Task: estimate the DFT-PBEsol result for orthorhombic PtNiSi2(100) (space group Pmn2_1) (7.0 Å film).
Answer: work function 4.93 eV

Q: What does PBE+D3 give for CsCl-type AuMg(110) (13.8 Å film)?
A: The work function is 4.12 eV.

Task: estimate the DFT-PBE result for a (001) film of LaBi (about 10 Å thick).
Answer: work function 3.60 eV

Task: estimate the DFT-PBE result for a film with its surfaces parallel to the (001) planes of HfTa2Si6 (about 13 Å thick ({0001} on the underlying hexagonal axes), with Sn for the outermost Si).
Answer: work function 3.92 eV

Q: What does DFT-PBEsol give for the (100) surface of D022 VAl3 (space group I4/mmm) (7.5 Å film)?
A: The work function is 4.51 eV.

Task: estimate the DFT-r2SCAN result for orthorhombic Ta3MoCo2(110) (space group Fmm2) (8.5 Å film).
Answer: work function 4.38 eV

Q: What does DFT-PBEsol give for a film with its surfaces parallel to the (100) planes of CoCuAl (about 7 Å thick, with Sn for the outermost Al)?
A: The work function is 4.46 eV.

Q: What does DFT-PBEsol give for monoclinic ordered ReSi0.5Ge0.5(100) (space group P2_1) (9.7 Å film)?
A: The work function is 4.56 eV.